Q: What does r²SCAN give for interstitially incorporated Al in amorphous GeSe (charge state +1, averaged over the lowest-energy site in each cell) (remark: this method missed its lab check; a learned potential made the glass)?
A: The distance between Al and the closest atom is 2.34 Å.

Q: What does r²SCAN give for an extra Al atom in amorphous GeS2 (charge +1, mean over cells' lowest sites) (remark: this method missed its lab check; a learned potential made the glass; the guest binds to a flaw of the glass in some cells)?
A: The distance between Al and the closest atom is 2.21 Å.

Task: estimate the r²SCAN result for Si-site Al at a perfect (undissociated) screw dislocation in cubic SiC (silicon carbide) [F-43m] (Burgers vector 1/2⟨110⟩, line along ⟨110⟩, core structure: glide set, reconstructed with a double period, one defect per 12.3 Å of line).
Answer: distance between Al and its closest neighboring atom at the core, charge -1 1.98 Å, Loewdin partial charge of the aluminum atom at the dislocation core, for overall defect charge -1 0.81 e, distance of the lowest-energy site from the dislocation core centre, charge state -1 2.1 Å and ΔV/V (Voronoi) of its most favorable site in the clean core (q = -1) 9.0 %